Simulation summary

the W2N (fcc metal with ordered N in half of its octahedral holes)(001) / hcp Ru(0001) junction, listed from the bottom up, matched at 5:15 surface cells, strained by up to 1.8%, each crystal's close-packed rows turned from the last one's by 4°; RPBE (remark: the same calculation in r2SCAN missed its lab check; an idealized interface); W_adh for W₂N (bottom)/Ru (top) 3.37 J/m²